## orthorhombic chrome carbide
SCAN results
lattice constant a: 5.537 Å
lattice constant b: 2.785 Å
lattice constant c: 11.454 Å
experiment: a = 5.53 Å (oP20, on the paper's own axes)